[DD-PBE0 on HSE06 geometries] AlN, pair made of Al-site Si and Al-site Ti (Si_Al–Ti_Al), charge -1, spin 3/2, about C1 symmetry, nucleus: Si with 4 N at 1.68 to 1.79 Å, part of the defect, 3.21 Å from the atom with the most spin: net spin on the atom (in its Voronoi cell) = 0.032 electrons